Compound, Space group, Method, Result
AgAlGa4, C2/c, DFT-r2SCAN, unscreened plasma energy of free electrons 7.33 eV; least unscreened plasma energy over polarisations 6.52 eV; lowest plasmon 13.55 eV; plasmonic quality −ε1/ε2 at 633 nm 1.3; sunlight absorbed by an opaque piece 15 %; daylight through a 10 nm film 11 %
As2GaLiRb2, Ibam, DFT-HSE06, calculated band gap 1.79 eV
Ba2IrO4, P4/mmm, DFT-r2SCAN, shear modulus 33.4 GPa; Young's modulus 85.2 GPa; Poisson ratio 0.27; density 6.57 g/cm³; hydrostatic bulk modulus 62.9 GPa; universal anisotropy index 0.55
LiO5PaV, C2/c, DFT-r2SCAN, volume 15.1 Å³/atom
Ca4Ga2In, R-3m, DFT-r2SCAN, colour CIELAB (L*) 82; colour CIELAB (a*) 1; colour CIELAB (b*) 2; colour CIELAB (C*) 2
Cu4ScTe4, I-42m, DFT-r2SCAN, volume 24.4 Å³/atom
FeO5Y2, Pnma, r2SCAN+U, "electrons per atom (filled shells, Y 4d) 1.1; band centre from the Fermi level (filled shells, Y 4d) -2.72 eV; electrons per atom (filled shells, Fe 3d) 5.6; band centre from the Fermi level (filled shells, Fe 3d) -5.44 eV; electrons per atom (filled shells, O 2p) 4.9; band centre from the Fermi level (filled shells, O 2p) -2.28 eV"
Y5Zn4Al, P4/mmm, DFT-r2SCAN, nearest neighbours (Y–Zn) 3.08 Å; nearest neighbours (Y–Al) 3.13 Å
C14H14F3NO3, P-1, r2SCAN+rVV10, volume 9.0 Å³/atom
Na4P2PdS8, P-1, r2SCAN shifted to the HSE06 gap, refractive index at long wavelengths 2.14; electronic permittivity 4.59; refractive index at 589 nm 2.25; birefringence at long wavelengths 0.262; birefringence at 589 nm 0.346; Abbe number 13
AsO6ScZn2, C2/c, DFT-r2SCAN, field gradient Vzz (Zn) -1.88 ×10²¹ V/m²; field gradient's asymmetry (Zn) 0.94; quadrupole coupling size (Zn) 5.53 MHz; highest NQR line (Zn) 1.48 MHz; field gradient Vzz (Sc) 5.23 ×10²¹ V/m²; field gradient's asymmetry (Sc) 0.12
CsF12Sc3Tl2, R-3m, DFT-HSE06, calculated band gap 6.47 eV
Ag2F8SiSr, P2/m, DFT-r2SCAN, nearest neighbours (Si–F) 1.67 Å; nearest neighbours (Ag–F) 2.36 Å; nearest neighbours (Sr–F) 2.44 Å
SiTe5Y6, C2/m, r2SCAN+rVV10, "electrons per atom (filled shells, Y 4d) 2.2; electrons per atom (filled shells, Si 3p) 3.2; band centre from the Fermi level (filled shells, Si 3p) -2.29 eV; electrons per atom (filled shells, Te 5s) 1.6; band centre from the Fermi level (filled shells, Te 5s) -12.64 eV; electrons per atom (filled shells, Te 5p) 4.6"
K3PaS6V2, C2/m, DFT-r2SCAN, hole mass (at 21° from the normal to the bc plane) 24 m_e; hole mass (across that direction) 34 m_e
La5SbS4, Immm, r2SCAN+rVV10, calculated band gap with spin-orbit coupling 0.00 eV